compound; symmetry; method; small-sphere absorption in water over the 400–700 nm range [μm²/μm³]; small-sphere absorption in water over the 700–1350 nm range [μm²/μm³]
MgHfPdPt; F4̄3m; r²SCAN; 29; 4.3
Sr₂MgIn₃Al₄; P4̄m2; r²SCAN; 9.9; 4.8